At the PBEsol on HSE06 geometries level, a Ba–W defect pair (Ba_Hf–W_Hf) in baddeleyite-type hafnium oxide (charge -2, spin 1, about C1 symmetry) shows a total barium spin population of 0.00 electrons, a total hafnium spin population of 0.15 electrons, a total oxygen spin population of 0.53 electrons and a total tungsten spin population of 1.32 electrons.